Hf2Ta2C3N (Pmmm), neutral N-on-C antisite (next to 2 Hf and 4 Ta), 32-atom cell by r2SCAN+SOC -> mean density of states in a window of roughly ±0.4 eV centred on EF 0.241 states/eV per atom
Si₅CGe₄ (Cm) by DFT (PBEsol) -> mean density of states in a window of roughly ±0.4 eV centred on EF 0.071 states/eV per atom